Q: What does r2SCAN give for ordered CsMgAuSe1.5S0.5 [Cm]?
A: The atomic volume is 29.5 Å3/atom.